DFT results

According to PBEsol, SrLaAg<sub>2</sub>Ga<sub>2</sub> in No. 164 (-1.2% uniaxial strain along [11-20]) (remark: doubtful: it relaxed to a cell whose proportions differ from the given one's by over 8%; without LO-TO splitting) has a maximum zone-center phonon frequency (no LO-TO splitting) of 164 1/cm.
At the EAM (force field) level, Pt3Au2 in P-3m1 (+1% biaxial strain in the (11-20) plane) shows a lowest optical phonon frequency at Γ (imaginary shown as negative) of 37.00 1/cm.
At the r2SCAN level, HgIn<sub>4</sub>Sb<sub>4</sub>S in No. 160 shows a heat of formation of -0.2 eV/atom.
At the N12 level, Sr<sub>2</sub>CaSnTe<sub>2</sub>Se<sub>2</sub> in No. 10 shows a direction-averaged optical dielectric constant of 7.708 and a long-wavelength refractive index n<sub>∞</sub> averaged over polarisation directions of 2.776.